Within rev-vdW-DF2, S absorbed interstitially beneath the Si-terminated RhSi(011) surface (MnP-type structure) (in the b < a < c setting, S surface density 1.3 atoms/nm², most stable site at depth d, 2.15 Å ≤ d ≤ 4.3 Å) (remark: this method missed its lab check on pure metals; a whole plane shifted sideways, so it may depend on the slab's size) is found to have an E_abs(S) relative to gas-phase H₂S minus H₂ (negative = energetically favorable) of 2.69 eV and an energy relative to the S adatom of 3.74 eV.
Pt(111) with subsurface interstitial S (2.1 S atoms/nm², lowest-energy site within 2.15 Å below the surface) was studied in BEEF-vdW on rescaled rev-vdW-DF2 geometries (remark: the same calculation in rev-vdW-DF2 missed its lab check on pure metals), where its E_abs(S) relative to gas-phase H₂S minus H₂ (negative = energetically favorable) equals 0.75 eV and its energy relative to the S adatom equals 2.54 eV.